{"compound": "YCuS2", "space_group": "Pnma", "system": "As substituting for S (4-fold site), 1 in 16", "method": "BEEF-vdW", "remark": "doubtful: it includes the strain energy of another functional's geometry", "substitution energy E_sub [eV]": 3.0}
{"compound": "Cd2Zn3S5", "space_group": "C2", "system": "Hg substituting for Zn (site 2 of 2), 1 in 9", "method": "BEEF-vdW", "remark": "doubtful: it includes the strain energy of another functional's geometry", "substitution energy E_sub [eV]": 1.7}
{"compound": "La4SiAs2Se", "space_group": "P2/m", "system": "Sb substitutional on Si (Sb_Si), 1 of 4 replaced", "method": "r2SCAN+SOC", "remark": "doubtful: it includes the strain energy of another functional's geometry", "substitution energy E_sub [eV]": -1.7}
{"compound": "Bi6MoO12", "space_group": "R-3", "system": "S substitutional on O (S_O) (next to 2 Bi), 1 of 24 replaced", "method": "DFT (LDA)", "remark": "doubtful: it includes the strain energy of another functional's geometry", "substitution energy E_sub [eV]": 4.4}
{"compound": "InSbSe3", "system": "Ti substitutional on In (Ti_In) in a sheet, 1 of 4 replaced", "method": "DFT-HSE06", "remark": "doubtful: it includes the strain energy of another functional's geometry", "substitution energy E_sub [eV]": -1.6}
{"compound": "CaRuO4", "space_group": "I4_1/amd", "system": "La substitutional on Ca (La_Ca), 1 of 6 replaced", "method": "MACE-MPA-0 (machine-learned potential)", "substitution energy E_sub [eV]": -2.0}
{"compound": "Mg3Zn5Se4Te4", "space_group": "Pm", "system": "Cd substitutional on Zn (Cd_Zn) (site 1 of 5), 1 of 10 replaced", "method": "DFT-PBEsol", "substitution energy E_sub [eV]": 0.1}
{"compound": "lautite (CuAsS)", "space_group": "Pnma", "system": "N substitutional on S (N_S), 1 of 8 replaced", "method": "DFT-r2SCAN", "substitution energy E_sub [eV]": 2.0}
{"compound": "Sc2AsTe", "space_group": "R-3m", "system": "Br substitutional on Te (Br_Te), 1 of 7 replaced", "method": "DFT (LDA)", "remark": "doubtful: it includes the strain energy of another functional's geometry", "substitution energy E_sub [eV]": -0.3}
{"compound": "Cr3Ir", "space_group": "Pm-3n", "system": "Ti substituting for Ir, 1 in 8", "method": "PET-OMat-S (machine-learned potential)", "substitution energy E_sub [eV]": 0.8}
{"compound": "MnAl", "space_group": "P4/mmm", "system": "Pb substituting for Al, 1 in 16", "method": "DFT (LDA)", "remark": "doubtful: it includes the strain energy of another functional's geometry", "substitution energy E_sub [eV]": 2.8}
{"compound": "RbLi2SbBr6", "space_group": "R-3", "system": "Sn substitutional on Sb (Sn_Sb), 1 of 4 replaced", "method": "DFT-r2SCAN", "substitution energy E_sub [eV]": -0.1}
{"compound": "AuIn2", "space_group": "Fm-3m", "system": "W substitutional on Au (W_Au), 1 of 8 replaced", "method": "rev-vdW-DF2", "remark": "doubtful: it includes the strain energy of another functional's geometry", "substitution energy E_sub [eV]": 3.4}
{"compound": "GeSe2", "space_group": "I-42d", "system": "Te substituting for Se, 1 in 32", "method": "DFT (LDA)", "remark": "doubtful: it includes the strain energy of another functional's geometry", "substitution energy E_sub [eV]": 0.5}
{"compound": "MoPd6Al", "space_group": "P4/mmm", "system": "Pb substitutional on Mo (Pb_Mo), 1 of 4 replaced", "method": "DFT-HSE06", "remark": "doubtful: it includes the strain energy of another functional's geometry", "substitution energy E_sub [eV]": -1.5}
{"compound": "Sc2ZnO4", "space_group": "R3m", "system": "S substitutional on O (S_O) (site 2 of 4), 1 of 16 replaced", "method": "r2SCAN+rVV10", "substitution energy E_sub [eV]": 3.6}
{"compound": "WRh3", "space_group": "P6_3/mmc", "system": "Sn substitutional on W (Sn_W), 1 of 6 replaced", "method": "DFT-HSE06", "substitution energy E_sub [eV]": -0.3}
{"compound": "In4Ga4SeTe7", "space_group": "Pm", "system": "Ge substitutional on Ga (Ge_Ga) (site 2 of 4), 1 of 8 replaced", "method": "SevenNet-l3i5 (machine-learned potential)", "remark": "doubtful: it includes the strain energy of another functional's geometry", "substitution energy E_sub [eV]": 0.8}
{"compound": "Sr3BeN2O", "space_group": "P4/mmm", "system": "Mg substitutional on Be (Mg_Be), 1 of 4 replaced", "method": "DFT-HSE06", "remark": "doubtful: it includes the strain energy of another functional's geometry", "substitution energy E_sub [eV]": 2.4}
{"compound": "Nb2Mn3Ge", "space_group": "P63/mmc", "system": "Ta substituting for Nb, 1 in 12", "method": "DFT-HSE06", "remark": "doubtful: it includes the strain energy of another functional's geometry", "substitution energy E_sub [eV]": 0.0}
{"compound": "TaVMoRu", "space_group": "P4mm", "system": "W substitutional on Mo (W_Mo), 1 of 8 replaced", "method": "DFT-HSE06", "substitution energy E_sub [eV]": 0.2}
{"compound": "CaMo6S8", "space_group": "R-3", "system": "P substituting for S (next to 1 Ca and 3 Mo), 1 in 16", "method": "SG4", "remark": "doubtful: it includes the strain energy of another functional's geometry", "substitution energy E_sub [eV]": 1.8}
{"compound": "ordered Ge1.5Si1.5C2", "space_group": "Imm2", "system": "In substitutional on Ge (In_Ge) (site 1 of 3), 1 of 15 replaced", "method": "DFT-PBEsol", "remark": "doubtful: it relaxed to a cell whose proportions differ from the given one's by over 8%", "substitution energy E_sub [eV]": 0.6}
{"compound": "antiperovskite Sr3SnO", "space_group": "Pm-3m", "system": "F substituting for O, 1 in 7", "method": "r2SCAN+D3(BJ)-ATM", "substitution energy E_sub [eV]": 0.7}